Simulation summary

1. CuPd$_{5}$ in Cmmm: SCAN+rVV10 computed energy band gap 0.00 eV
2. Ta$_{5}$PbC$_{3}$Ge$_{3}$ in P3m1: DFT (r2SCAN) volume per atom 18.2 Å³/atom
3. TiTaCa$_{2}$O$_{6}$ in R3: DFT (r2SCAN) volume per atom 11.9 Å³/atom
4. SnZnGePAs in P1, (001) in-plane biaxial strain of -2%: DFT (r2SCAN) maximum first-shell bond length around tin 2.662 Å, out-of-plane strain ε$_{⊥}$ for the (001) orientation 1.068 %